First-principles data

compound & system & functional & minimum distance between H of the molecule and B of the sheet [Å] & longest S-H bond length in the molecule [Å] & maximum atomic displacement Δr$_{max}$ within the membrane [Å] & total magnetic moment [Bohr magnetons] \\
\hline
one H2S molecule on free-standing monolayer h-BN with a triangular nine-atom hole (six B and three N) whose 9 rim atoms each carry one H & physically adsorbed & r2SCAN+rVV10 & 2.78 & 1.347 & 0.06 & 0.00 \\